Relaxed structures from a DFT study of interstitial H near the interface of Si3N4 on Si(111)

They can include metastable forms and reference structures, such as a clean host or a free molecule. Learned potentials proposed many of the starting structures, and made any amorphous part.

A periodic cell (H26N83Si172, net moment 1 μB), relaxed in r2SCAN:
281
Lattice="11.5491 0 0 0 13.3358 0 -0.9832 0.6514 26.3475" pbc="T T T"
Si 1.613 3.393 0.493
Si 7.428 6.511 0.453
Si 11.141 6.687 0.465
Si 3.615 6.928 0.564
Si 11.223 0.314 0.73
Si 5.275 3.603 0.701
Si 1.789 10.186 0.657
Si 5.685 10.213 0.714
Si 3.491 0.191 0.773
Si 9.319 10.241 0.923
Si 9.343 3.39 1
Si 7.492 0.187 1.145
Si 1.643 5.693 1.177
Si 11.317 9.004 1.256
Si 7.473 8.859 1.383
Si 5.442 5.765 1.525
Si 3.685 9.102 1.455
Si 1.573 12.399 1.492
Si 5.466 12.411 1.548
Si 3.486 2.388 1.572
Si 7.259 2.48 1.605
Si 9.322 5.669 1.593
Si 11.324 2.415 1.718
Si 9.433 12.422 1.802
Si 1.672 5.693 3.662
Si 11.325 9.016 3.713
Si 7.449 8.985 3.787
Si 3.637 9.055 3.813
Si 3.56 2.391 3.915
Si 7.387 2.421 3.942
Si 5.514 5.75 3.887
Si 9.354 5.716 3.929
Si 1.633 12.397 3.862
Si 5.487 12.412 3.889
Si 11.307 2.383 4.025
Si 9.427 12.392 4.082
Si 1.692 7.907 4.532
Si 3.567 4.622 4.631
Si 9.397 7.953 4.615
Si 7.422 11.249 4.603
Si 3.573 11.272 4.61
Si 1.672 1.257 4.744
Si 5.486 1.289 4.712
Si 9.331 1.306 4.749
Si 7.419 4.627 4.712
Si 11.319 4.631 4.651
Si 5.526 7.956 4.674
Si 11.333 11.21 4.683
Si 1.694 7.907 6.925
Si -0.253 4.609 7.017
Si 3.59 4.599 7.017
Si 9.377 7.94 6.977
Si 5.517 7.953 7.026
Si -0.23 11.268 7.02
Si 3.594 11.272 6.954
Si 7.415 11.274 6.978
Si 1.682 1.268 7.087
Si 5.516 1.286 7.061
Si 9.34 1.281 7.097
Si 7.444 4.615 7.054
Si 1.69 10.14 7.715
Si 9.358 10.171 7.71
Si 1.656 3.506 7.844
Si -0.239 6.829 7.751
Si 3.604 6.807 7.795
Si 7.437 6.839 7.791
Si 5.499 10.181 7.802
Si -0.259 13.509 7.84
Si 3.613 13.465 7.799
Si 5.532 3.511 7.862
Si 9.36 3.497 7.863
Si 7.409 13.485 7.869
Si 1.69 10.17 10.036
Si 9.361 10.171 10.034
Si -0.237 6.817 10.096
Si 7.417 6.822 10.139
Si 3.638 13.454 10.132
Si 1.648 3.511 10.219
Si 5.572 3.507 10.249
Si 9.349 3.471 10.24
Si 3.629 6.773 10.162
Si 5.494 10.178 10.167
Si -0.248 13.544 10.21
Si 7.405 13.474 10.263
Si -0.241 9.067 10.741
Si 3.614 2.351 10.828
Si 3.552 9.008 10.832
Si 7.454 9.059 10.828
Si 9.357 5.732 10.869
Si 1.699 12.384 10.874
Si 9.382 12.357 10.88
Si 1.675 5.751 10.984
Si -0.275 2.435 11.115
Si 5.549 5.72 11.115
Si 5.479 12.35 11.119
Si 7.448 2.341 11.165
Si -0.237 9.072 13.026
Si 3.622 2.323 13.122
Si 3.487 9.026 13.139
Si 7.445 9.079 13.14
Si 9.348 5.796 13.188
Si 9.404 12.325 13.199
Si 1.692 12.445 13.21
Si 1.759 5.763 13.355
Si -0.289 2.565 13.549
Si 7.475 2.294 13.642
Si 5.581 5.739 13.563
Si 5.416 12.294 13.56
Si 9.407 8.037 13.873
Si -0.162 11.237 13.894
Si 1.673 1.355 14.024
Si 5.479 8.116 13.995
Si 7.479 11.234 14.024
Si 3.635 4.452 14.067
Si -0.261 5.036 14.202
Si 3.394 11.1 14.174
Si 9.551 1.054 14.29
Si 5.324 1.191 14.338
Si 7.627 4.654 14.343
Si 2.099 7.752 14.566
H 3.172 7.178 15.45
H 7.672 11.032 15.493
N 9.651 8.219 15.6
N 5.462 8.803 15.591
N 0.155 11.232 15.635
N 1.951 1.443 15.734
N 3.516 3.874 15.681
H 7.089 2.153 15.789
N -0.547 5.878 15.817
N 0.999 8.451 15.821
N 3.001 10.435 15.816
N 9.854 13.588 15.857
N 8.088 4.814 16.038
H 9.325 9.108 15.968
N 4.775 1.228 16.067
H 6.286 8.58 16.144
Si 3.335 2.238 16.309
Si -0.447 7.625 16.316
Si 1.324 10.115 16.334
H 1.534 0.765 16.378
Si 9.716 5.012 16.636
Si 4.328 9.576 16.624
H -0.303 3.175 16.66
Si -0.58 12.406 16.664
N 7.152 2.253 16.802
N 10.271 3.389 16.84
Si 8.767 13.364 17.194
Si 7.096 3.945 17.261
Si 4.014 4.399 17.266
N 7.046 13.014 17.263
Si 5.943 1.154 17.372
N 5.62 4.619 17.5
H 3.268 7.617 17.497
H 8.172 7.846 17.55
H 3.518 12.442 17.581
H 1.984 5.445 17.667
N 5.224 10.583 17.68
N 9.674 11.911 17.665
N 0.652 13.066 17.737
N 3.692 8.498 17.781
N 3.251 2.873 17.887
N 2.925 5.527 18.037
N 0.994 10.411 18.034
Si 6.617 11.511 18.04
N 10.826 8.167 18.052
H 0.314 0.569 18.203
N 9.586 5.807 18.162
Si 9.64 2.72 18.277
N 9.385 1.046 18.428
Si 9.272 7.429 18.41
N 7.855 10.363 18.534
N 3.222 12.166 18.512
N 8.166 3.614 18.639
Si 1.556 11.946 18.718
H 10.137 5.389 18.904
N 5.133 1.437 19.014
Si 0.085 9.343 19.044
H 0.161 3.513 19.145
Si 9.249 11.219 19.14
Si 4.457 11.162 19.178
Si 4.445 8.378 19.3
Si 3.758 2.556 19.448
N -0.598 2.903 19.421
N 6.136 8.12 19.378
H 7.337 1.073 19.545
N 5.891 12.073 19.485
Si 3.073 5.576 19.745
Si 7.351 9.259 19.686
Si 8.698 0.672 19.941
H 1.646 1.692 19.919
N 8.482 7.777 20.006
N 10.347 10.164 20.013
N 3.71 7.123 20.145
Si 7.789 4.185 20.172
Si 5.586 13.59 20.171
N 4.059 4.159 20.271
N 6.601 5.419 20.285
N 4.129 9.816 20.262
N 8.6 12.334 20.314
N 1.184 9.002 20.358
N 1.507 11.974 20.45
N 2.439 1.975 20.491
N 1.52 6.111 20.532
Si 6.832 7.017 20.476
Si 2.204 7.688 20.829
H 9.09 7.878 20.826
N 9.282 4.526 20.935
Si 10.378 3.164 20.995
N 9.176 1.821 21.153
N 6.773 3.243 21.231
Si 5.503 4.414 21.22
N 7.207 9.942 21.222
N 4.374 12.963 21.268
Si 1.364 10.492 21.375
N 6.572 0.66 21.57
Si 2.772 12.514 21.624
Si 7.746 11.557 21.717
N 0.334 3.917 21.784
Si 10.215 10.111 21.79
Si 0.661 5.577 21.903
Si 7.614 1.966 21.97
Si 3.773 9.649 22.034
N 6.53 7.36 22.147
Si 2.072 1.958 22.205
N 2.746 10.936 22.34
N 2.735 8.257 22.376
Si 9.426 5.043 22.524
N 10.706 6.215 22.52
N 0.152 10.444 22.522
Si 6.608 8.98 22.553
N 9.125 11.179 22.608
Si 5.492 13.144 22.574
N 9.61 8.706 22.763
N 2.423 13.676 22.773
N 5.182 4.994 22.866
N 6.535 11.899 23.012
H 2.604 5.485 23.105
N 5.083 9.556 23.068
N 0.597 1.921 23.188
N 3.332 2.697 23.243
N 8.052 5.51 23.32
N 1.684 5.887 23.286
N 9.953 3.626 23.412
Si 6.454 6.117 23.389
Si 0.101 3.528 23.489
N 7.815 1.911 23.667
Si 10.485 7.483 23.651
Si 1.978 7.548 23.774
Si 8.909 9.933 23.799
Si 3.299 1.08 24.029
Si 4.389 3.858 23.997
N 4.964 13.916 24.014
N 0.429 8.214 24.136
N 7.291 9.541 24.089
Si 5.946 10.662 24.074
Si 0.202 9.953 24.18
Si 6.359 1.537 24.559
Si 9.124 2.677 24.587
Si 0.586 1.709 24.897
N 5.606 2.997 24.867
N 10.182 10.181 24.909
Si 8.352 5.706 25.002
H 3.915 7.972 24.964
H 2.049 11.188 24.973
N 9.681 6.879 25.128
N 0.637 3.489 25.163
H 6.29 3.674 25.204
N 6.728 6.454 25.153
N 2.969 7.663 25.169
H 4.944 12.265 25.219
H 3.334 5.552 25.32
N 1.146 10.838 25.268
H 10.145 11.113 25.305
N 2.164 0.996 25.383
N 10.35 1.471 25.35
N 3.863 4.691 25.389
N 5.054 11.261 25.377
N 8.536 4.041 25.598
H 7.67 13.332 25.596
H 8.143 11.287 25.835
N 7.072 0.769 25.86

A periodic cell (H26N83Si172, net moment 1 μB), relaxed in r2SCAN:
281
Lattice="11.5491 0 0 0 13.3358 0 -0.9832 0.6514 26.3475" pbc="T T T"
Si 1.606 3.396 0.496
Si 7.422 6.513 0.454
Si 11.136 6.69 0.468
Si 3.609 6.93 0.568
Si 11.217 0.316 0.734
Si 5.27 3.606 0.704
Si 1.783 10.188 0.662
Si 5.68 10.212 0.717
Si 3.485 0.194 0.778
Si 9.314 10.242 0.926
Si 9.339 3.391 0.999
Si 7.486 0.188 1.149
Si 1.636 5.695 1.178
Si 11.311 9.005 1.263
Si 7.468 8.858 1.387
Si 5.437 5.767 1.528
Si 3.68 9.103 1.458
Si 1.568 12.401 1.495
Si 5.46 12.411 1.546
Si 3.479 2.392 1.575
Si 7.254 2.482 1.604
Si 9.316 5.671 1.592
Si 11.319 2.417 1.719
Si 9.428 12.424 1.805
Si 1.665 5.694 3.661
Si 11.32 9.018 3.716
Si 7.445 8.984 3.791
Si 3.633 9.055 3.816
Si 3.554 2.395 3.916
Si 7.383 2.423 3.941
Si 9.349 5.716 3.929
Si 5.508 5.751 3.89
Si 1.628 12.4 3.865
Si 5.482 12.409 3.885
Si 11.301 2.385 4.026
Si 9.423 12.394 4.084
Si 1.687 7.906 4.53
Si 3.56 4.626 4.63
Si 11.314 4.632 4.65
Si 9.396 7.952 4.616
Si 7.419 11.249 4.599
Si 3.568 11.273 4.608
Si 1.668 1.261 4.742
Si 5.482 1.286 4.702
Si 9.326 1.308 4.746
Si 7.414 4.628 4.71
Si 5.521 7.957 4.676
Si 11.331 11.213 4.682
Si 1.693 7.906 6.923
Si 5.511 1.277 7.045
Si -0.256 4.606 7.015
Si 3.586 4.599 7.014
Si 9.383 7.938 6.979
Si 5.518 7.952 7.03
Si -0.229 11.272 7.019
Si 3.592 11.272 6.95
Si 7.416 11.275 6.973
Si 1.68 1.272 7.086
Si 9.337 1.281 7.093
Si 7.442 4.612 7.052
Si 1.691 10.138 7.708
Si 9.36 10.172 7.7
Si 1.655 3.509 7.845
Si 5.527 3.498 7.834
Si -0.232 6.822 7.751
Si 3.603 6.808 7.793
Si 7.442 6.837 7.784
Si 5.499 10.183 7.793
Si -0.26 13.514 7.833
Si 3.61 13.464 7.79
Si 9.359 3.495 7.861
Si 7.406 13.484 7.857
Si 1.693 10.171 10.03
Si 9.368 10.173 10.021
Si -0.221 6.807 10.099
Si 7.44 6.82 10.131
Si 3.635 13.453 10.122
Si 1.651 3.509 10.222
Si 5.581 3.47 10.215
Si 9.356 3.463 10.238
Si 3.626 6.778 10.163
Si 5.502 10.19 10.157
Si -0.246 13.549 10.203
Si 7.409 13.474 10.251
Si -0.241 9.062 10.709
Si 3.615 2.345 10.818
Si 3.567 9.019 10.819
Si 7.459 9.063 10.797
Si 9.374 5.722 10.863
Si 1.697 12.386 10.865
Si 9.386 12.36 10.865
Si 1.692 5.743 11.003
Si 5.563 5.684 11.032
Si -0.268 2.433 11.12
Si 5.482 12.36 11.108
Si 7.458 2.333 11.157
Si -0.262 9.058 12.998
Si 3.587 2.281 13.112
Si 3.417 9.108 13.129
Si 7.503 9.147 13.106
Si 9.378 5.787 13.182
Si 1.647 12.449 13.199
Si 9.418 12.355 13.182
Si 5.639 5.324 13.405
Si 1.793 5.802 13.392
Si 5.41 12.316 13.547
Si 7.495 2.247 13.631
Si -0.292 2.575 13.557
Si 9.39 8.019 13.883
Si -0.199 11.228 13.887
Si 1.644 1.339 14.029
H 5.528 6.846 14.003
Si 5.467 8.477 13.984
Si 7.49 11.294 14.008
Si 3.594 4.393 14.072
Si 1.541 8.049 14.095
Si -0.231 5.031 14.212
Si 3.37 11.169 14.182
Si 9.561 1.053 14.298
Si 5.317 1.199 14.342
Si 7.718 4.561 14.328
H 7.681 11.049 15.472
N 9.693 8.218 15.599
N 5.46 8.957 15.612
N 0.135 11.211 15.631
N 1.95 1.416 15.737
N 3.507 3.85 15.689
H 7.099 2.132 15.789
N -0.531 5.87 15.829
N 1.05 8.431 15.811
N 2.987 10.493 15.826
N 9.855 13.579 15.862
N 8.105 4.787 16.027
H 9.398 9.124 15.956
N 4.776 1.221 16.076
H 6.318 8.783 16.127
Si 3.328 2.216 16.319
Si -0.412 7.612 16.327
Si 1.323 10.115 16.332
H 1.536 0.735 16.38
Si 9.73 5.003 16.644
H -0.286 3.172 16.681
Si 4.294 9.656 16.657
Si -0.585 12.393 16.664
N 7.162 2.237 16.802
N 10.288 3.383 16.857
Si 8.768 13.362 17.201
Si 7.105 3.929 17.256
Si 4.016 4.38 17.269
N 7.046 13.012 17.276
Si 5.945 1.15 17.38
N 5.625 4.597 17.486
H 3.231 7.657 17.479
H 8.193 7.874 17.539
H 3.527 12.459 17.612
H 1.989 5.425 17.66
N 5.21 10.614 17.722
N 9.672 11.906 17.671
N 0.651 13.052 17.733
N 3.691 8.517 17.766
N 3.243 2.862 17.894
N 2.931 5.523 18.025
N 1.002 10.405 18.033
N 10.848 8.157 18.053
Si 6.617 11.522 18.069
H 0.32 0.563 18.19
N 9.576 5.809 18.159
Si 9.648 2.713 18.289
N 9.387 1.041 18.438
Si 9.28 7.435 18.405
N 7.85 10.365 18.539
N 3.222 12.186 18.542
N 8.171 3.609 18.639
Si 1.557 11.944 18.725
H 10.062 5.37 18.934
N 5.133 1.44 19.02
Si 0.091 9.341 19.049
Si 9.249 11.216 19.146
H 0.158 3.511 19.166
Si 4.458 11.187 19.224
Si 4.444 8.389 19.293
N -0.597 2.894 19.437
N 6.133 8.121 19.37
Si 3.752 2.553 19.456
N 5.905 12.083 19.52
H 7.335 1.067 19.556
Si 3.073 5.578 19.737
Si 7.35 9.256 19.687
H 1.642 1.696 19.925
Si 8.698 0.669 19.951
N 8.482 7.776 19.999
N 10.347 10.157 20.013
N 3.705 7.129 20.129
Si 7.788 4.183 20.171
Si 5.586 13.604 20.187
N 4.058 4.16 20.266
N 6.598 5.418 20.276
N 4.128 9.817 20.272
N 8.601 12.331 20.321
N 1.187 9.002 20.362
N 2.436 1.973 20.498
N 1.524 6.108 20.531
Si 6.827 7.014 20.47
N 1.499 11.97 20.457
Si 2.205 7.686 20.83
H 9.086 7.875 20.822
N 9.282 4.528 20.931
Si 10.375 3.161 21.012
N 9.17 1.819 21.161
N 6.773 3.246 21.232
Si 5.501 4.415 21.219
N 7.204 9.936 21.223
N 4.367 12.959 21.272
Si 1.361 10.489 21.382
N 6.559 0.673 21.585
Si 2.764 12.513 21.633
Si 7.742 11.55 21.72
N 0.337 3.916 21.787
Si 10.212 10.105 21.793
Si 0.663 5.576 21.903
Si 7.609 1.971 21.979
Si 3.77 9.645 22.043
N 6.526 7.356 22.141
Si 2.066 1.959 22.212
N 2.743 10.934 22.346
N 2.737 8.251 22.376
Si 9.423 5.046 22.522
N 10.707 6.213 22.519
N 0.149 10.44 22.526
Si 6.605 8.975 22.554
N 9.121 11.174 22.609
Si 5.485 13.142 22.582
N 9.607 8.702 22.762
N 2.417 13.676 22.78
N 5.179 4.994 22.863
N 6.531 11.896 23.011
H 2.604 5.485 23.105
N 5.081 9.551 23.072
N 0.591 1.922 23.191
N 3.329 2.696 23.245
N 8.05 5.512 23.319
N 1.684 5.887 23.285
N 9.949 3.622 23.401
Si 6.45 6.116 23.389
Si 0.099 3.53 23.492
N 7.812 1.912 23.673
Si 10.484 7.481 23.653
Si 1.977 7.546 23.778
Si 8.907 9.927 23.801
Si 3.293 1.08 24.036
Si 4.386 3.859 23.998
N 4.957 13.913 24.021
N 0.428 8.212 24.135
N 7.289 9.536 24.088
Si 5.945 10.658 24.078
Si 0.199 9.951 24.185
Si 6.355 1.536 24.564
Si 9.122 2.678 24.589
Si 0.58 1.712 24.901
N 5.603 2.998 24.865
N 10.178 10.174 24.91
Si 8.348 5.71 25.003
H 3.913 7.968 24.969
H 2.044 11.188 24.979
N 9.678 6.881 25.127
N 0.63 3.493 25.164
H 6.286 3.674 25.205
N 6.723 6.456 25.15
N 2.965 7.663 25.172
H 4.946 12.262 25.223
H 3.331 5.553 25.32
N 1.14 10.839 25.272
H 10.139 11.103 25.314
N 2.157 1 25.387
N 10.345 1.473 25.351
N 3.861 4.692 25.389
N 5.051 11.258 25.378
N 8.537 4.044 25.595
H 7.669 13.333 25.601
H 8.138 11.285 25.836
N 7.067 0.768 25.863

A periodic cell (H26N83Si172, net moment 1 μB), relaxed in r2SCAN:
281
Lattice="11.5491 0 0 0 13.3358 0 -0.9832 0.6514 26.3475" pbc="T T T"
Si 1.613 3.388 0.493
Si 7.428 6.507 0.45
Si 11.14 6.684 0.464
Si 3.615 6.926 0.564
Si 11.223 0.311 0.734
Si 5.276 3.601 0.701
Si 1.787 10.184 0.653
Si 5.685 10.208 0.712
Si 3.492 0.188 0.775
Si 9.319 10.239 0.922
Si 9.343 3.386 1.001
Si 7.493 0.185 1.147
Si 1.643 5.69 1.175
Si 11.317 9.002 1.255
Si 7.473 8.856 1.383
Si 5.442 5.763 1.524
Si 3.684 9.101 1.454
Si 1.574 12.396 1.493
Si 5.467 12.408 1.545
Si 3.486 2.385 1.573
Si 7.259 2.478 1.606
Si 9.322 5.667 1.592
Si 11.325 2.413 1.719
Si 9.434 12.42 1.804
Si 1.672 5.697 3.662
Si 11.326 9.021 3.712
Si 7.45 8.989 3.787
Si 3.637 9.061 3.814
Si 3.559 2.396 3.915
Si 7.386 2.426 3.943
Si 9.353 5.72 3.929
Si 5.513 5.754 3.886
Si 1.632 12.401 3.862
Si 5.486 12.416 3.885
Si 11.307 2.388 4.026
Si 9.427 12.396 4.083
Si 1.692 7.912 4.532
Si 3.566 4.628 4.631
Si 9.399 7.958 4.615
Si 3.573 11.28 4.612
Si 7.421 11.255 4.599
Si 1.672 1.262 4.744
Si 5.485 1.293 4.709
Si 9.331 1.312 4.748
Si 7.418 4.632 4.713
Si 11.319 4.636 4.652
Si 5.525 7.962 4.672
Si 11.334 11.216 4.684
Si 1.695 7.918 6.926
Si -0.253 4.617 7.019
Si 3.589 4.609 7.019
Si 5.517 7.965 7.024
Si 9.38 7.952 6.977
Si -0.229 11.279 7.022
Si 3.593 11.288 6.956
Si 7.413 11.287 6.972
Si 1.681 1.277 7.087
Si 5.513 1.295 7.057
Si 9.339 1.292 7.096
Si 7.442 4.625 7.057
Si 1.693 10.152 7.715
Si 9.354 10.186 7.703
Si 1.657 3.514 7.846
Si -0.236 6.837 7.754
Si 3.605 6.818 7.798
Si 7.439 6.853 7.786
Si 5.498 10.195 7.796
Si -0.261 13.522 7.841
Si 3.612 13.483 7.81
Si 5.529 3.517 7.86
Si 9.36 3.508 7.865
Si 7.406 13.497 7.866
Si 1.695 10.191 10.037
Si 9.355 10.193 10.023
Si -0.233 6.83 10.101
Si 7.42 6.843 10.133
Si 3.636 13.488 10.148
Si 1.646 3.521 10.222
Si 5.573 3.518 10.246
Si 9.348 3.489 10.242
Si 3.63 6.795 10.165
Si 5.496 10.201 10.158
Si -0.253 13.561 10.211
Si 7.403 13.494 10.26
Si -0.251 9.091 10.706
Si 3.561 9.034 10.838
Si 7.45 9.082 10.825
Si 3.614 2.393 10.87
Si 9.355 5.75 10.87
Si 1.697 12.407 10.875
Si 9.375 12.377 10.881
Si 1.682 5.755 10.985
Si -0.279 2.451 11.121
Si 5.556 5.729 11.091
Si 5.475 12.373 11.116
Si 7.448 2.358 11.168
Si -0.294 9.115 12.991
Si 7.412 9.129 13.139
Si 3.601 2.302 13.161
Si 9.341 5.823 13.189
Si 3.475 9.052 13.15
Si 9.387 12.375 13.203
Si 1.673 12.458 13.209
Si 1.719 5.843 13.354
Si 5.633 5.775 13.514
Si 7.472 2.324 13.647
Si -0.301 2.593 13.557
Si 5.403 12.33 13.553
Si 9.36 8.069 13.869
Si -0.204 11.274 13.886
Si 1.651 1.373 14.036
Si 5.465 8.131 13.979
Si 7.465 11.281 14.022
Si 1.502 8.089 14.052
Si -0.27 5.052 14.204
Si 3.39 11.132 14.175
Si 9.539 1.086 14.301
Si 5.328 1.225 14.346
Si 7.632 4.669 14.347
Si 3.617 5.11 14.541
H 3.597 6.294 15.487
H 7.654 11.06 15.488
N 9.671 8.237 15.589
N 5.424 8.745 15.6
N 0.152 11.231 15.624
N 1.944 1.429 15.742
N 3.523 3.843 15.69
H 7.117 2.123 15.794
N -0.555 5.879 15.822
N 1.026 8.438 15.784
N 3.004 10.453 15.813
N 9.85 13.591 15.855
N 8.085 4.809 16.046
H 9.36 9.127 15.969
N 4.782 1.224 16.07
H 6.212 8.453 16.175
Si 3.334 2.219 16.302
Si -0.432 7.625 16.307
Si 1.33 10.108 16.318
H 1.526 0.753 16.387
Si 9.716 5.007 16.644
Si 4.313 9.568 16.618
H -0.299 3.174 16.658
Si -0.582 12.4 16.659
N 7.169 2.229 16.807
N 10.275 3.383 16.843
Si 8.765 13.359 17.194
Si 7.102 3.922 17.266
Si 4.011 4.351 17.304
N 7.046 13.002 17.268
Si 5.947 1.141 17.377
N 5.619 4.571 17.521
H 3.255 7.607 17.475
H 8.192 7.84 17.536
H 3.521 12.423 17.575
H 1.985 5.44 17.674
N 5.222 10.565 17.674
N 9.671 11.901 17.656
N 0.65 13.053 17.736
N 3.677 8.484 17.773
N 3.244 2.828 17.895
N 10.841 8.154 18.043
N 0.999 10.396 18.02
Si 6.617 11.494 18.037
N 2.92 5.482 18.061
H 0.313 0.554 18.208
N 9.588 5.796 18.172
Si 9.65 2.708 18.279
N 9.395 1.034 18.431
Si 9.283 7.421 18.407
N 7.855 10.349 18.528
N 3.225 12.155 18.509
N 8.175 3.599 18.642
Si 1.559 11.933 18.711
H 10.118 5.369 18.924
N 5.14 1.419 19.018
Si 0.092 9.333 19.037
Si 9.25 11.206 19.131
H 0.165 3.508 19.15
Si 4.456 11.144 19.172
Si 4.44 8.358 19.291
N -0.59 2.892 19.424
N 6.134 8.103 19.368
H 7.345 1.065 19.547
Si 3.756 2.526 19.456
N 5.891 12.053 19.485
Si 7.348 9.244 19.679
Si 3.07 5.553 19.76
Si 8.705 0.659 19.941
H 1.634 1.698 19.923
N 8.482 7.768 19.999
N 10.351 10.152 20.004
N 3.708 7.106 20.145
Si 7.792 4.169 20.173
Si 5.591 13.571 20.172
N 4.06 4.135 20.278
N 6.604 5.403 20.286
N 4.128 9.797 20.255
N 8.601 12.32 20.307
N 1.187 8.991 20.353
N 1.51 11.961 20.444
N 2.434 1.952 20.498
N 1.519 6.098 20.541
Si 6.831 7.002 20.469
Si 2.204 7.676 20.828
H 9.086 7.871 20.822
N 9.285 4.513 20.937
Si 10.382 3.152 20.998
N 9.183 1.806 21.156
N 6.778 3.226 21.232
Si 5.506 4.396 21.221
N 7.205 9.929 21.215
N 4.376 12.956 21.27
Si 1.366 10.481 21.37
N 6.582 0.64 21.57
Si 2.774 12.503 21.621
Si 7.743 11.545 21.71
N 0.337 3.905 21.789
Si 10.216 10.101 21.783
Si 0.662 5.566 21.911
Si 7.62 1.95 21.971
Si 3.774 9.635 22.029
N 6.531 7.347 22.141
Si 2.07 1.942 22.211
N 2.749 10.924 22.334
N 2.734 8.246 22.374
Si 9.427 5.032 22.526
N 10.706 6.203 22.523
Si 6.608 8.968 22.547
N 0.153 10.434 22.516
N 9.123 11.168 22.6
Si 5.495 13.133 22.575
N 9.611 8.696 22.757
N 2.425 13.66 22.778
N 5.184 4.981 22.864
N 6.534 11.883 23.01
H 2.602 5.474 23.116
N 5.082 9.541 23.064
N 0.596 1.907 23.193
N 3.332 2.684 23.246
N 8.052 5.5 23.32
N 1.683 5.878 23.294
N 9.953 3.616 23.415
Si 6.453 6.106 23.386
Si 0.101 3.515 23.492
N 7.817 1.901 23.668
Si 10.485 7.475 23.65
Si 1.977 7.541 23.775
Si 8.909 9.922 23.791
Si 3.302 1.067 24.032
Si 4.389 3.848 23.997
N 4.968 13.906 24.015
N 0.428 8.208 24.134
N 7.292 9.527 24.084
Si 5.946 10.647 24.071
Si 0.2 9.947 24.176
Si 6.361 1.528 24.561
Si 9.123 2.668 24.59
Si 0.587 1.699 24.901
N 5.605 2.987 24.869
N 10.18 10.173 24.903
Si 8.351 5.7 25.002
H 3.914 7.972 24.963
H 2.045 11.185 24.968
N 9.679 6.874 25.127
N 0.639 3.479 25.165
H 6.288 3.665 25.206
N 6.727 6.447 25.151
N 2.969 7.661 25.17
H 4.947 12.253 25.215
H 3.337 5.547 25.317
N 1.143 10.835 25.264
H 10.141 11.106 25.298
N 2.166 0.987 25.386
N 10.349 1.464 25.354
N 3.865 4.685 25.387
N 5.053 11.249 25.374
N 8.536 4.035 25.599
H 7.674 13.328 25.601
H 8.142 11.285 25.833
N 7.076 0.766 25.863
